Computed values

Task: estimate the GGA-PBEsol result for a Cr-on-Ti substitution in osbornite (TiN) (1 in 16).
Answer: substitution energy 3.00 eV

Task: estimate the PET-MAD-S 1.6 (machine-learned potential) result for a S-on-Te substitution in Ti₅Te₄ (I4/m) (1 in 12).
Answer: substitution energy -1.20 eV

Task: estimate the GGA-PBEsol result for the (001) surface of NiVO4 (C2/m) (12.0 Å film).
Answer: density of states within about 0.2 eV of the Fermi level 0.287 states/eV per atom, spin polarisation near the Fermi level -7.85 % and largest spin moment on one atom 0.846 μB

Task: estimate the r²SCAN result for a (101)-oriented surface of Nb₃B₂ (P4/mbm) (4.3 Å film).
Answer: mean distance to the nearest neighbour 2.118 Å, distance between the film's outermost nuclei 3.450 Å and shortest distance between two atoms 1.767 Å

Q: What does HSE give for the (100) surface of Sr2Ti2Bi2OF2 (I4/mmm) (4.1 Å film) (remark: doubtful: this k-mesh is coarse for a metal)?
A: The ionization energy is 3.52 eV.

Task: estimate the optB88-vdW result for the (001) surface of KGaSe2 (C2/c) (5.4 Å film).
Answer: electron affinity 2.47 eV

Q: What does GGA-PBEsol give for PdPtOCl2 (C2/c)?
A: The hole mass (harmonic mean over directions) is 1.655 m_e and the energy of mixing from Pd2OCl2 and Pt2OCl2 in the I41/amd structure is -3.280 meV/atom.

Task: estimate the mTASK result for an atomically thin sheet of Pt₂SSe₂Te (P2₁) (2 layers) (remark: doubtful).
Answer: ionization energy 5.69 eV

Q: What does HSE give for Al₂InGa₃As₂Sb₄ (C2)?
A: The density of states within about 0.4 eV of the Fermi level is 0.322 states/eV per atom.

Q: What does GGA-PBEsol give for a (0001)-oriented surface of Ga₃Bi (P6₃/mmc) (6.9 Å film)?
A: The mean distance to the nearest neighbour is 2.957 Å, the distance between the film's outermost nuclei is 4.706 Å and the shortest distance between two atoms is 2.925 Å.

Task: estimate the GGA-PBEsol result for Cd9Al2Zn13O24 (Cm) (close pair) (remark: doubtful: the reference from which the result counts may be unsound).
Answer: interaction energy of the pair (negative for attraction) 0.785 eV

Q: What does LDA (VWN) give for Pd2AgZn (P4/mmm)?
A: The density of states within about 0.4 eV of the Fermi level is 0.258 states/eV per atom.